{"formula": "monoclinic ZnSbCl₇", "sg": "C2/m", "xc": "r2SCAN+rVV10", "formation enthalpy [eV atom⁻¹]": -1.03}
{"formula": "triclinic MoGe₃P₅", "sg": "P1̄", "xc": "r2SCAN+rVV10", "formation enthalpy [eV atom⁻¹]": -0.12}
{"formula": "tetragonal Cr₅Ge", "sg": "I4/mmm", "xc": "r2SCAN", "formation enthalpy [eV atom⁻¹]": 0.02}
{"formula": "trigonal Co₂Zr₂TaN₅", "sg": "P3̄m1", "xc": "r2SCAN", "formation enthalpy [eV atom⁻¹]": -1.02}
{"formula": "tetragonal AgCuInGaS₄", "sg": "I4̄", "xc": "r2SCAN", "formation enthalpy [eV atom⁻¹]": -0.64}
{"formula": "orthorhombic Gd₂IrO₅", "sg": "Pnma", "xc": "r2SCAN", "formation enthalpy [eV atom⁻¹]": -2.53}
{"formula": "triclinic Sn₂NbTe₆", "sg": "P1", "xc": "r2SCAN+rVV10", "formation enthalpy [eV atom⁻¹]": -0.25}
{"formula": "monoclinic YTa₃N₆", "sg": "C2/m", "xc": "r2SCAN", "formation enthalpy [eV atom⁻¹]": -1.32}